Formula, Symmetry, Theory, Density of states within about 0.4 eV of the Fermi energy [states/eV per atom]
Al3 La9 N2, P-3m1, rev-vdW-DF2, 0.833